Computed values

We ran HSE06 on a neutral Al-on-Fe antisite in La2FeAlO6 (space group R-3) (40-atom cell, from the pure elements) (remark: not the ground state; doubtful: it includes the strain energy of another functional's geometry) and found that its ΔEf is -3.55 eV.
When a neutral S monovacancy (site 2 of 3) in ZrS₂ (space group C2/m) (36-atom cell, S-rich) is calculated with LDA (remark: doubtful: it includes the strain energy of another functional's geometry), the ΔEf is 3.20 eV.
We ran PBEsol on a neutral Rh monovacancy (site 2 of 3) in Y₆Rh₅Pd (space group Cmmm) (36-atom cell, from the pure elements) and found that its ΔEf is 1.52 eV.
When a neutral Pt antisite on the Cr site in CrPt₃ (space group I4/mmm) (32-atom cell, Cr-rich) is calculated with PET-OMat-S (machine-learned potential), the ΔEf is 0.97 eV.